Task: estimate the r2SCAN+rVV10 result for a shorted capacitor of polar (Pca21) Hf0.5Zr0.5O2 (001) between O-ended RuO2(100) electrodes (8 cation planes thick, ordered alloy, rutile RuO2 strained to fit the film, abrupt single-domain model, polarization counted from cubic fluorite, with 1/2 O removed and 1/2 N added for each outermost cation at its top interface, polarized toward the top interface, at the interface that the polarization points away from) (remark: not checked against measurements; an electrode reconstructed; the film became distorted at an interface; the film reconstructed here).
Answer: areal density of contacts from the film's O to the electrode's Ru 7.6 per nm², shortest length of contacts from the film's O to the electrode's Ru 1.83 Å, mean length of contacts from the film's O to the electrode's Ru 1.93 Å, areal density of contacts from the film's Hf to the electrode's O 6.3 per nm², shortest length of contacts from the film's Hf to the electrode's O 2.09 Å and mean length of contacts from the film's Hf to the electrode's O 2.34 Å

Q: What does r2SCAN+rVV10 give for a shorted capacitor of tetragonal (P4mm) PbTiO3 (001) between RuO2-ended SrRuO3(001) electrodes (17 cation planes thick, ending in PbO, cubic perovskite SrRuO3 strained to fit the film, abrupt single-domain model, with La in place of all the outermost cations at its top interface, polarized away from the top interface, reached by spontaneous reversal from the opposite polarity, at the interface that the polarization points toward) (remark: not checked against measurements; the film reconstructed here)?
A: The areal density of contacts from the film's O to the electrode's Ru is 6.6 per nm², the shortest length of contacts from the film's O to the electrode's Ru is 2.13 Å, the mean length of contacts from the film's O to the electrode's Ru is 2.13 Å, the areal density of contacts from the film's Pb to the electrode's O is 26.6 per nm², the shortest length of contacts from the film's Pb to the electrode's O is 2.53 Å and the mean length of contacts from the film's Pb to the electrode's O is 2.53 Å.